DFT results

Crystal; Space group; Functional; Remark; Formation energy [eV/atom]; measured
Y2CoNi3Si2Ge2; I212121; PET-OMat-S (machine-learned potential); -; -0.74; -
RuZnO4; P2/c; optPBE-vdW; doubtful: it includes the strain energy of another functional's geometry; -1.18; -
Ti2NiSi2; P4/mbm; MACE-MPA-0 (machine-learned potential); -; -0.75; -
KTcO3; P21/m; SevenNet-l3i5 (machine-learned potential); -; -1.57; -
La5Ga2; Ibam; r2SCAN; -; -0.40; -
Zn2PSb2As; Cc; PBEsol; -; 0.06; -
Co2Ni3Al2; C2/m; AM05; doubtful: it includes the strain energy of another functional's geometry; -0.33; -
Mg2HfGeO6; R3; SevenNet-0 (machine-learned potential); -; -2.66; -
ZnSe; P42/mnm; PBEsol; -; -0.62; ZnSe (stilleite, F-43m): formation enthalpy -39.1 kcal/mol (298 K)
Mg3Ru2PtSn3; P-62m; HSE06; doubtful: it includes the strain energy of another functional's geometry; -0.37; -
K4Bi3SbS4Se4; Cm; r2SCAN; doubtful: it includes the strain energy of another functional's geometry; -0.88; -
Y3Ga2Ge2; C2/m; PET-OMat-S (machine-learned potential); -; -0.76; -